Calculated properties

Formula & Space group & Method & Remark & net magnetization [Bohr magnetons per atom] \\
\hline
CdCaSrP$_{2}$ & No. 36 & HSEsol & - & 0.0 \\
CsCl-type TlCa & - & r2SCAN meta-GGA & - & 0.0 \\
orthorhombic perovskite InBiO$_{3}$ & No. 33 & r2SCAN meta-GGA & - & 0.0 \\
Ni$_{3}$SiAs$_{5}$ & No. 31 & r2SCAN meta-GGA & - & 0.0 \\
Cu$_{4}$CaSrS$_{4}$ & No. 164 & r2SCAN meta-GGA & - & 0.0 \\
ScSI & No. 156 & DFT (PBE) & - & 0.0 \\
InCa$_{3}$TeI$_{5}$ & No. 160 & optB86b-vdW & - & 0.0 \\
Fe$_{2}$HgO$_{4}$ & No. 227 & r2SCAN+U & - & 0.0 \\
SrAg$_{2}$O$_{2}$ & No. 141 & r2SCAN meta-GGA & - & 0.0 \\
B1 MnO & - & r2SCAN meta-GGA & - & 0.0 \\
TiZr$_{2}$O$_{3}$ & No. 189 & DFT (PBE) & - & 0.0 \\
Ba2TaO3N & I4mm & r2SCAN meta-GGA & - & 0.0 \\
K2CuFeCl6 & P21 & r2SCAN+rVV10 & the magnetic order is undecided & 0.5 \\
PbCdCa$_{2}$ & No. 225 & r2SCAN meta-GGA & - & 0.0 \\
V$_{2}$RbF$_{6}$ & No. 225 & r2SCAN+U & - & 0.0 \\
AlOF & No. 109 & r2SCAN+D4 & - & 0.0 \\